Simulation summary

amorphous In-Ga-Zn-O (In:Ga:Zn = 3:1:2), O atom (neighbours Zn at 2.08 Å (which has 4 O), In at 2.17 Å (5 O), In at 2.25 Å (6 O), In at 2.27 Å (6 O); 2.4 Å from the defect) at interstitial H (charge 0; as H on metal; nearest metals In at 2.4 Å, Zn at 2.7 Å, Zn at 2.8 Å, Zn at 3.0 Å and In at 3.1 Å) by LAK on r2SCAN geometries (remark: a learned potential made the glass; the structure isn't a minimum in HSE06; this form is never the stable one in HSE06) → atomic s spin population ρ<sub>s</sub> in the PAW sphere 0.004 electrons, p-projected spin density integrated over the atomic PAW sphere 0.071 electrons
underdense amorphous InGaZnO<sub>4</sub> of density 5.24 g/cm³, Ga atom (neighbours O at 1.87, 1.96, 2.13 and 2.21 Å; nearest metal Zn at 3.02 Å; 1.76 Å from the defect) with the most spin in its sphere at an O vacancy (charge +1; the missing O was bonded to 2 Ga and 1 Zn; nearest metals Ga at 1.8 Å, Zn at 2.1 Å, Ga at 2.5 Å, In at 3.4 Å and In at 3.7 Å) by HSE06 on r2SCAN geometries (remark: a learned potential made the glass; this form is never the stable one in HSE06) → atomic s spin population ρ<sub>s</sub> in the PAW sphere 0.181 electrons, p-projected spin density integrated over the atomic PAW sphere 0.108 electrons, d-orbital spin population in the atom's PAW sphere 0.001 electrons
amorphous Ga2O3, Ga atom (neighbours O at 1.82, 1.84, 1.88 and 1.88 Å; nearest metal Ga at 3.11 Å; 4.18 Å from the defect) at an O vacancy (charge +1; the missing O was bonded to 3 Ga; nearest metals Ga at 1.7 Å, Ga at 2.5 Å, Ga at 2.6 Å, Ga at 3.6 Å and Ga at 3.6 Å) by LAK on r2SCAN geometries (remark: a learned potential made the glass; this form is never the stable one in HSE06) → atomic s spin population ρ<sub>s</sub> in the PAW sphere 0.004 electrons, p-projected spin density integrated over the atomic PAW sphere 0.003 electrons, d-orbital spin population in the atom's PAW sphere 0.001 electrons
amorphous gallium zinc oxide with an atomic Ga:Zn ratio of 1:5, Zn atom (neighbours O at 1.91 and 1.91 Å; nearest metal Zn at 2.61 Å; 2.23 Å from the defect) with the most spin in its sphere at an O vacancy holding one H (charge 0; as H on metal; the missing O was bonded to 4 Zn; nearest metals Zn at 1.7 Å, Zn at 2.1 Å, Zn at 2.2 Å, Zn at 2.7 Å and Ga at 3.2 Å) by r2SCAN (remark: a learned potential made the glass; it may ionize in a larger cell; this form is never the stable one in HSE06) → atomic s spin population ρ<sub>s</sub> in the PAW sphere 0.107 electrons, p-projected spin density integrated over the atomic PAW sphere 0.051 electrons, d-orbital spin population in the atom's PAW sphere 0.001 electrons
amorphous gallium zinc oxide with an atomic Ga:Zn ratio of 5:1, O atom (neighbours Ga at 1.86 Å (which has 5 O), Ga at 1.89 Å (3 O), Zn at 1.90 Å (4 O); 3.34 Å from the defect) at an O vacancy holding one H (charge 0; as H on metal; the missing O was bonded to 3 Ga; nearest metals Ga at 1.7 Å, Ga at 2.2 Å, Ga at 2.4 Å, Ga at 3.1 Å and Zn at 3.5 Å) by HSE06 on r2SCAN geometries (remark: a learned potential made the glass; this form is never the stable one in HSE06) → atomic s spin population ρ<sub>s</sub> in the PAW sphere 0.008 electrons, p-projected spin density integrated over the atomic PAW sphere 0.073 electrons
amorphous indium gallium oxide with an atomic In:Ga ratio of 3:1, In atom (neighbours O at 2.04, 2.14, 2.22 and 2.23 Å; nearest metal Ga at 3.17 Å; 1.97 Å from the defect) with the most spin in its sphere at an O vacancy (charge +1; the missing O was bonded to 4 In; nearest metals In at 2.0 Å, In at 2.3 Å, In at 2.6 Å, In at 3.4 Å and In at 3.9 Å) by LAK on r2SCAN geometries (remark: a learned potential made the glass; it may ionize in a larger cell; this form is never the stable one in HSE06) → atomic s spin population ρ<sub>s</sub> in the PAW sphere 0.070 electrons, p-projected spin density integrated over the atomic PAW sphere 0.066 electrons, d-orbital spin population in the atom's PAW sphere 0.008 electrons
amorphous In-Ga-Zn-O (In:Ga:Zn = 1:3:2), O atom (neighbours Ga at 1.86 Å (which has 4 O), Zn at 1.94 Å (4 O), Zn at 1.94 Å (4 O), In at 2.40 Å (4 O); 3.03 Å from the defect) at an O vacancy (charge +1; the missing O was bonded to 2 In and 1 Ga; nearest metals In at 1.6 Å, In at 2.3 Å, Ga at 2.8 Å, Zn at 3.3 Å and Ga at 3.4 Å) by LAK on r2SCAN geometries (remark: a learned potential made the glass; this form is never the stable one in HSE06) → atomic s spin population ρ<sub>s</sub> in the PAW sphere 0.005 electrons, p-projected spin density integrated over the atomic PAW sphere 0.051 electrons
amorphous In-Ga-Zn oxide (In:Ga:Zn = 1:3:6), In atom (neighbours O at 2.09, 2.10, 2.11, 2.24, 2.30 and 2.31 Å; nearest metal Zn at 2.98 Å; 4.73 Å from the defect) at an O vacancy (charge +1; the missing O was bonded to 4 Zn; nearest metals Zn at 1.8 Å, Zn at 2.1 Å, Zn at 2.7 Å, Zn at 2.8 Å and Ga at 3.5 Å) by r2SCAN (remark: a learned potential made the glass; this form is never the stable one in HSE06) → atomic s spin population ρ<sub>s</sub> in the PAW sphere 0.002 electrons, p-projected spin density integrated over the atomic PAW sphere 0.000 electrons, d-orbital spin population in the atom's PAW sphere 0.000 electrons
amorphous In-Ga-Zn oxide (In:Ga:Zn = 1:2:1), O atom (neighbours Ga at 1.89 Å (which has 3 O), Ga at 1.90 Å (5 O), Ga at 2.09 Å (5 O), Zn at 2.23 Å (5 O); 3.09 Å from the defect) at an O vacancy (charge +1; the missing O was bonded to 2 Ga and 1 Zn; nearest metals Ga at 1.7 Å, Zn at 2.0 Å, Ga at 2.6 Å, Zn at 3.4 Å and Ga at 3.5 Å) by r2SCAN (remark: a learned potential made the glass; this form is never the stable one in HSE06) → atomic s spin population ρ<sub>s</sub> in the PAW sphere 0.007 electrons, p-projected spin density integrated over the atomic PAW sphere 0.045 electrons
amorphous In-Ga-Zn-O (In:Ga:Zn = 1:1:2), In atom (neighbours O at 2.09, 2.12, 2.20, 2.28 and 2.40 Å; nearest metal Zn at 3.21 Å; 2.24 Å from the defect) at an O vacancy (charge +1; the missing O was bonded to 2 In and 1 Ga; nearest metals Ga at 1.8 Å, In at 2.2 Å, In at 2.2 Å, Ga at 3.3 Å and Ga at 3.5 Å) by LAK on r2SCAN geometries (remark: a learned potential made the glass; it may ionize in a larger cell; this form is never the stable one in HSE06) → atomic s spin population ρ<sub>s</sub> in the PAW sphere 0.027 electrons, p-projected spin density integrated over the atomic PAW sphere 0.021 electrons, d-orbital spin population in the atom's PAW sphere 0.008 electrons
amorphous In-Ga-Zn oxide (In:Ga:Zn = 3:2:1), In atom (neighbours O at 2.05, 2.07, 2.23 and 2.52 Å; nearest metal Ga at 2.96 Å; 2.4 Å from the defect) with the most spin in its sphere at an O vacancy holding one H (charge 0; as H on metal; the missing O was bonded to 2 In, 1 Ga and 1 Zn; nearest metals Ga at 1.9 Å, In at 2.4 Å, Zn at 2.5 Å, In at 2.6 Å and In at 3.6 Å) by HSE06 on r2SCAN geometries (remark: a learned potential made the glass; it may ionize in a larger cell; this form is never the stable one in HSE06) → atomic s spin population ρ<sub>s</sub> in the PAW sphere 0.188 electrons, p-projected spin density integrated over the atomic PAW sphere 0.100 electrons, d-orbital spin population in the atom's PAW sphere 0.004 electrons
amorphous In-Ga oxide (In:Ga = 1:2), In atom (neighbours O at 2.11, 2.15, 2.21, 2.23, 2.24 and 2.26 Å; nearest metal Ga at 2.96 Å; 4.46 Å from the defect) at an O vacancy holding two H (charge +1; as H2; the missing O was bonded to 4 Ga; nearest metals Ga at 1.9 Å, Ga at 2.2 Å, Ga at 2.3 Å, Ga at 2.3 Å and Ga at 3.3 Å) by LAK on r2SCAN geometries (remark: a learned potential made the glass; this form is never the stable one in HSE06) → atomic s spin population ρ<sub>s</sub> in the PAW sphere 0.001 electrons, p-projected spin density integrated over the atomic PAW sphere 0.001 electrons, d-orbital spin population in the atom's PAW sphere 0.001 electrons